Calculated properties

| Compound | System | Functional | Remark | Result |
|---|---|---|---|---|
| α-cristobalite SiO<sub>2</sub>(101) with a single-silanol density of 4.9 nm⁻² | reaction O-AlMe(OH)* + H2O → O-Al(OH)2* + CH4 (co-reactant's ligand exchange; following O-H* + AlMe3 → O-AlMe2* + CH4 and then O-AlMe2* + H2O → O-AlMe(OH)* + CH4; the grafted Al is bonded to one O and one OH of the surface), cell area 1.63 nm² | transition-state theory on r2SCAN+rVV10 | this method missed its lab check on barriers | log10 of the pseudo-first-order rate constant (s⁻¹) for reaction of a free site with the gas at 1 Torr and 200 °C -0.1; log10 of the pseudo-first-order rate constant (s⁻¹) for reaction of a free site with the gas at 1 Torr and 300 °C 0.1; log10 of the pseudo-first-order rate constant (s⁻¹) for reaction of a free site with the gas at 1 Torr and 400 °C 0.3; log10 k for the surface reaction of the adsorbed reactant (k in s⁻¹, 100 °C) -3.4; log10 k for the surface reaction of the adsorbed reactant (k in s⁻¹, 200 °C) 0.0; log10 k for the surface reaction of the adsorbed reactant (k in s⁻¹, 300 °C) 2.2 |
| H-covered Si(001)-2×1 | reaction CH3(g) + H* → CH4(g) (abstraction by a radical) at a surface Ge atom next to Si, 2.36 nm² cell | transition-state theory on HSE06-D3(BJ)//r2SCAN+rVV10 with a ωB97M-V cluster correction | r2SCAN+rVV10 missed its lab check on barriers | log10 of the pseudo-first-order rate constant (s⁻¹) for reaction of a free site with the gas at 1 Torr and 400 °C 4.1; log10 of the pseudo-first-order rate constant (s⁻¹) for reaction of a free site with the gas at 1 Torr and 600 °C 4.3; log10 of the pseudo-first-order rate constant (s⁻¹) for reaction of a free site with the gas at 1 Torr and 800 °C 4.4; log10 of the pseudo-first-order rate constant (s⁻¹) for reaction of a free site with the gas at 1 Torr and 1000 °C 4.5 |
| bare α-Al<sub>2</sub>O<sub>3</sub>(1-102) slab | etch step CH3Cl(g) → CH3 (on 1 O) + Cl (on 1 Al) (CH3Cl breaking its C-Cl bond), cell area 1.22 nm² | transition-state theory on rev-vdW-DF2//r2SCAN+rVV10 | not checked against measurements | log₁₀[r(1 Torr, 250 °C)/s⁻¹] for reaction from the gas phase (r per free site) -6.1; log₁₀[r(1 Torr, 600 °C)/s⁻¹] for reaction from the gas phase (r per free site) -2.7; log₁₀ of the surface reaction rate constant k (s⁻¹) from the adsorbed state at 25 °C -12.2; log₁₀ of the surface reaction rate constant k (s⁻¹) from the adsorbed state at 250 °C -1.6; log₁₀ of the surface reaction rate constant k (s⁻¹) from the adsorbed state at 600 °C 4.1 |
| β-Si<sub>3</sub>N<sub>4</sub>(0001) with NH<sub>2</sub> at 6.0 × 10¹⁴ cm⁻² and NH at 6.0 × 10¹⁴ cm⁻² | reaction N-SiH(NMe2)2* + NH2 → N-SiH(NMe2)(NMeCH2)* + NH3 (hydrogen abstraction by a radical; following N-H* + SiH(NMe2)3 → N-SiH(NMe2)2* + HNMe2; the grafted Si is bonded to one NH of the surface), cell area 1.50 nm² | transition-state theory on HSE06-D3(BJ)//r2SCAN+rVV10 with a ωB97M-V cluster correction | not checked against measurements; a lower path may exist | log10 of the pseudo-first-order rate constant (s⁻¹) for reaction of a free site with the gas at 1 Torr and 100 °C 1.3; log10 of the pseudo-first-order rate constant (s⁻¹) for reaction of a free site with the gas at 1 Torr and 200 °C 1.7; log10 of the pseudo-first-order rate constant (s⁻¹) for reaction of a free site with the gas at 1 Torr and 300 °C 2.0; log10 of the pseudo-first-order rate constant (s⁻¹) for reaction of a free site with the gas at 1 Torr and 400 °C 2.3 |